Task: estimate the ωB97M-V//r²SCAN+rVV10 result for the reaction Hf* + 2 In(CH3)3(g) → [2 In in Hf's place, with 2 CH3 adsorbed]* + Hf(CH3)4(g) at a top Hf atom (originally bonded to 6 O) on HfO2(-111) (monoclinic phase, bare surface) (1.31 nm² cell) (remark: not checked against measurements).
Answer: ΔE of the conversion reaction 2.73 eV